Calculated properties

formula; space group; case; method; remark; result
amorphous In-Ga oxide (In:Ga = 2:1); -; In atom (bonded to 5 O at 2.03 to 2.22 Å), defect-free, quenched sample 6; r²SCAN; "such values missed their lab check, which had only other elements; a learned potential made the glass"; "C_Q (e²qQ/h) of ¹¹⁵In -205 MHz; EFG asymmetry parameter η 0.81"
amorphous ternary oxide containing indium and zinc in a mole ratio of 1 to 5; -; "O atom (bonded to 1 In and 3 Zn; 3.60 Å from the defect) at interstitial H (charge +1; as a hydroxyl; nearest metals Zn at 2.2 Å, Zn at 2.3 Å, Zn at 2.5 Å, Zn at 2.8 Å and Zn at 2.9 Å)"; r²SCAN; "not checked against measurements; a learned potential made the glass; without the cell's charged background, about 0.2 eV higher per unit of positive charge; with the core hole its sign may differ"; "ΔEB(O 1s, initial state) with respect to the pristine-film O average 0.72 eV; ΔEB(O 1s, initial state) with respect to the same site in the defect-free cell 0.41 eV"
As on Ga's site with added H near the interface of Al2O3 on cation-terminated In0.5Ga0.5As(001); -; in In0.5Ga0.5As, 9.3 Å from the lower cation-terminated In0.5Ga0.5As(001)/Al2O3 interface (no. 2); HSE06; "one site in one model; shallow levels aren't counted; the passivant doesn't stay bonded at the defect"; lowest-energy charge state over the entire In0.5Ga0.5As bandgap 1 e
amorphous ternary oxide containing indium and gallium in a mole ratio of 1 to 1; -; "In atom (bonded to 6 O; 3.90 Å from the defect) at an O vacancy (charge +2; the missing O was bonded to 2 In and 1 Ga; nearest metals In at 2.3 Å, In at 2.4 Å, Ga at 3.3 Å, In at 3.4 Å and In at 3.6 Å)"; LAK on r2SCAN geometries; "such values missed their lab check, which had only other elements; a learned potential made the glass"; C_Q (e²qQ/h) of ¹¹⁵In -127 MHz
gaseous SnF(hmds); -; name: (bis(trimethylsilyl)amido)fluorotin; binary-encounter-Bethe (BEB) theory on G0W0 levels//ωB97X-D3(BJ); not checked against measurements; "⟨σ_ion v⟩ for Maxwellian electrons at kT_e = 2 eV 8e-16 m³/s; ⟨σ_ion v⟩ for Maxwellian electrons at kT_e = 3 eV 6.7e-15 m³/s; ⟨σ_ion v⟩ for Maxwellian electrons at kT_e = 5 eV 4.5e-14 m³/s; ⟨σ_ion v⟩ for Maxwellian electrons at kT_e = 10 eV 2.3e-13 m³/s"
reactant complex of the gas-phase abstraction Cu(iPr-amd) + NH2 → Cu(CH3CH(CH2)NC(CH3)NCH(CH3)CH3) + NH3; -; "doublet; iPr-amd: N,N'-diisopropylacetamidinate"; PBE0-D3(BJ)//ωB97X-D3(BJ); not checked against measurements; enthalpy change from the free reactants at 298 K -243.8 kJ mol⁻¹
amorphous phase of In-Ga-Zn-O with 10:1:1 cation stoichiometry; -; "O atom (bonded to 3 In; 2.74 Å from the defect) at an O vacancy holding one H (charge -1; as H on metal; the missing O was bonded to 4 In; nearest metals In at 2.0 Å, In at 2.0 Å, In at 2.5 Å, In at 2.5 Å and Zn at 3.4 Å)"; r²SCAN; "such values missed their lab check; a learned potential made the glass; it may ionize in a larger cell; metals trap two of the electrons, and in HSE06 such forms are almost never as stable as charge +1"; "¹⁷O QCC (C_Q) 4.89 MHz; EFG asymmetry parameter η 0.67"
Ir(CH2CHCHCH2)* + O* → Ir* + CH2CHCH(CH2)O* on Ir(100); -; -; r2SCAN+rVV10//rev-vdW-DF2; "the same calculation in rev-vdW-DF2 missed its lab check; the saddle is only one stage's, and another may be higher; DFT didn't follow the whole path"; energy barrier measured from the isolated adsorbed reactants 1.79 eV
bare amorphous HfO2; -; "surface O atom (bonded to 2 Hf, and to Si of the adsorbate; 0.4 Å below the adsorbate-free surface's top heavy atom) beside reacted SiMe3Cl (split into C3H9Si (on O) and Cl (on Hf)), coverage 0.84 per nm²"; r2SCAN+rVV10; "one small patch, and a learned potential made the glass; other products may be lower"; "length of the shortest oxygen–hafnium bond 2.17 Å; distance from O to its farthest bonded Hf neighbor 2.24 Å; O–Si bond length to the adsorbate 1.68 Å"
Ge(111), with one H on each top Ge atom, after replacing 2.4 H per nm² by F; -; 1.25 nm² cell; r2SCAN+rVV10; this method missed its lab check on level shifts; "vacuum-referenced VBM of the slab's upper half -5.42 eV; LUMO level of the upper half of the slab relative to vacuum -4.66 eV"
Nb4N3; I4/mmm, tetragonal; vanadium-on-Nb substitution, most favorable crystallographically distinct site, rich conditions limited only by the pure elements or spontaneous vacancies, no other intermetallics or compounds included; RPBE on r2SCAN geometries; not checked against measurements; "solution energy of V under Nb-rich conditions, relative to bulk V 0.17 eV; solution energy of V under N-rich conditions, relative to bulk V -1.21 eV"
elementary step Si3H8* → SiH3SiH2SiH2* + H* on NiSi(111) (Ni/Si termination) precovered with 1.9 cyclopentadienyl (Cp) per nm²; -; in-plane cell area 1.54 nm²; rev-vdW-DF2; "this method missed its lab check on clean surfaces' barriers; getting through the layer probably has a higher barrier; the clean surface's cell may differ in width"; ΔEa,app (covered − clean), with gas-phase reference states 0.17 eV